First-principles data

| formula | symmetry | case | theory | remark | result |
|---|---|---|---|---|---|
| Fe3NiN4 | P-43m | - | PBEsol+SOC | - | density of states within about 0.2 eV of the Fermi level 0.607 states/eV per atom |
| Ti2Pd2Co2ZnAl | No. 115 | - | PBEsol+SOC | - | density of states within about 0.2 eV of the Fermi level 0.508 states/eV per atom |
| Mn4FePtPd4 intermetallic | No. 99 | in the Mn4FePtNi4 lattice | r2SCAN | - | density of states within about 0.2 eV of the Fermi level 0.339 states/eV per atom; spin polarisation near the Fermi level -28.19 %; largest spin moment on one atom 4.043 μB |
| VWZn | P3m1 | - | MS-PBEl | - | density of states within about 0.2 eV of the Fermi level 0.730 states/eV per atom; mean Fermi velocity 3.062 10⁵ m/s |
| Ni3Sn-type Ti3In | - | (0001) plane strained biaxially by +1% | PBEsol | - | density of states within about 0.2 eV of the Fermi level 0.993 states/eV per atom; energy relative to the unstrained cell 1.441 meV/atom; mean in-plane stress, positive in tension 2.228 GPa |
| vanadium digermanide | No. 180 | - | LDA | doubtful: the average over energy may be far from the value at the Fermi level itself, and can even change the other way | density of states within about 0.2 eV of the Fermi level 0.619 states/eV per atom |
| LaReIn5 intermetallic | No. 123 | - | PBEsol | - | density of states within about 0.2 eV of the Fermi level 0.531 states/eV per atom |
| MnCo3 intermetallic | No. 187 | - | PBEsol | doubtful | density of states within about 0.2 eV of the Fermi level 1.396 states/eV per atom; mean Fermi velocity 2.655 10⁵ m/s; spin polarisation near the Fermi level 7.08 %; shear modulus (Hill average) 135.0 GPa; Young's modulus (Hill average) 341.1 GPa; elastic constant C11 429.3 GPa |
| Re3Se4Te2 | P3m1 | at 3 GPa | rSCAN | - | density of states within about 0.2 eV of the Fermi level 0.841 states/eV per atom |
| TiMnFe4 intermetallic | No. 216 | - | PBEsol | - | density of states within about 0.2 eV of the Fermi level 0.849 states/eV per atom; spin polarisation near the Fermi level 16.41 %; largest spin moment on one atom 3.186 μB |
| HfNbS3Te | No. 156 | uniaxial strain ∥ [1-100]: +0.75% | HSE06 | doubtful | density of states within about 0.2 eV of the Fermi level 0.318 states/eV per atom |
| Ta3WB3 (tantalum tungsten boride) | No. 160 | - | PBEsol | - | density of states within about 0.2 eV of the Fermi level 0.427 states/eV per atom |
| Sc3RuCo2Ga3 intermetallic | No. 189 | - | r2SCAN | - | density of states within about 0.2 eV of the Fermi level 0.783 states/eV per atom; spin polarisation near the Fermi level -29.58 % |
| Hf4AuGeC2 | No. 187 | (0001) plane strained biaxially by -3% | HSE06 | - | density of states within about 0.2 eV of the Fermi level 0.406 states/eV per atom; energy relative to the unstrained cell 30.38 meV/atom; mean in-plane stress, positive in tension -10.53 GPa |
| Ni6CuGe (nickel copper germanide) | No. 187 | uniaxial strain ∥ [1-100]: +1% | r2SCAN | - | density of states within about 0.2 eV of the Fermi level 0.943 states/eV per atom; spin polarisation near the Fermi level -60.65 %; largest spin moment on one atom 0.431 μB |
| A15 triniobium aluminide | No. 223 | - | r2SCAN+SOC | - | density of states within about 0.2 eV of the Fermi level 1.492 states/eV per atom |
| VTaSi (vanadium tantalum silicide) | No. 139 | in the ZrTaSi lattice | LDA | - | density of states within about 0.2 eV of the Fermi level 1.115 states/eV per atom |
| TiNiCuAl intermetallic | No. 164 | - | r2SCAN+rVV10 | - | density of states within about 0.2 eV of the Fermi level 0.473 states/eV per atom |
| Al4GaN4As | I-4m2 | - | SCAN | doubtful | density of states within about 0.2 eV of the Fermi level 0.103 states/eV per atom |
| MoReSe4 | - | sheet | PBEsol | - | density of states within about 0.2 eV of the Fermi level 0.423 states/eV per atom |
| Sr2ZnGa intermetallic | No. 160 | - | PBEsol | - | density of states within about 0.2 eV of the Fermi level 0.958 states/eV per atom; mean Fermi velocity 3.180 10⁵ m/s |
| ordered GaAs0.8Sb0.2 | No. 166 | in the In5As4Sb lattice | LDA | doubtful | density of states within about 0.2 eV of the Fermi level 0.437 states/eV per atom |
| NbAuIn intermetallic | No. 194 | - | MS1 | - | density of states within about 0.2 eV of the Fermi level 0.848 states/eV per atom |
| Fe2S3 | P21/m | - | BLYP | - | density of states within about 0.2 eV of the Fermi level 0.671 states/eV per atom; spin polarisation near the Fermi level -10.97 % |
| Co7Pt intermetallic | No. 225 | (001) plane strained biaxially by +3% | PBEsol | - | density of states within about 0.2 eV of the Fermi level 1.174 states/eV per atom; spin polarisation near the Fermi level -73.69 %; largest spin moment on one atom 1.815 μB; mean in-plane stress, positive in tension 7.412 GPa |
| Ti6CoGa2 intermetallic | No. 189 | - | LDA | - | density of states within about 0.2 eV of the Fermi level 1.359 states/eV per atom |
| FeRh4ZnCd2 intermetallic | No. 123 | in the FeRh4ZnIn2 lattice | HSE06 | - | density of states within about 0.2 eV of the Fermi level 0.344 states/eV per atom; spin polarisation near the Fermi level -44.88 %; largest spin moment on one atom 3.745 μB |
| MnFeZn4 intermetallic | No. 71 | shear strain of +2.25% between the [100] and [001] directions | r2SCAN | - | density of states within about 0.2 eV of the Fermi level 0.351 states/eV per atom; spin polarisation near the Fermi level -38.85 %; largest spin moment on one atom 3.818 μB; energy relative to the unstrained cell 1.227 meV/atom; shear stress 1.266 GPa |
| ScNiO3 (scandium nickel oxide) | No. 167 | - | HSE06 | - | density of states within about 0.2 eV of the Fermi level 0.085 states/eV per atom; spin polarisation near the Fermi level 100 %; largest spin moment on one atom 1.128 μB |
| TiCo2Al5 intermetallic | No. 10 | - | rMS-RPBEl | - | density of states within about 0.2 eV of the Fermi level 0.543 states/eV per atom |
| TiAl7 intermetallic | No. 225 | - | optB88-vdW | - | density of states within about 0.2 eV of the Fermi level 0.678 states/eV per atom |
| ordered Hf0.2Zr0.8N | No. 139 | (001) plane strained biaxially by +2.4% | LDA | - | density of states within about 0.2 eV of the Fermi level 0.327 states/eV per atom; energy relative to the unstrained cell 25.72 meV/atom; mean in-plane stress, positive in tension 13.87 GPa |